Calculated properties

HfZrSnGeO8 in Pm, #6, -0.5% uniaxial strain along [001] | DFT (PBEsol) | a-axis length 4.725 Å | b lattice parameter 3.155 Å | c-axis lattice parameter 9.394 Å | calculated density 6.985 g cm⁻³ | average nearest-neighbor distance 1.997 Å | minimum first-shell distance around Hf 2.053 Å